Calculations on a C–vacancy defect pair (C_O–V_O) in alpha-quartz silicon dioxide (total spin moment of 1 μB in the +1 charge state and 2 μB in the 0 charge state) with r²SCAN (remark: the spin is unsure; this method missed its lab check) yield an E(+1/0) - E_VBM of 2.78 eV and an E_CBM - E(+1/0) of 3.83 eV.
With HSE06-D3//r2SCAN+rVV10, we obtain for C2H4/Ge(100)-(2×1)-H (one H bonded to each dimer atom) (coverage 0.78 per nm², reacted: C2H5 (with H from the surface, on Ge)) (remark: not checked against measurements; other products may be lower) a reactive chemisorption energy, gas-phase reference (negative = exothermic) of -1.63 eV.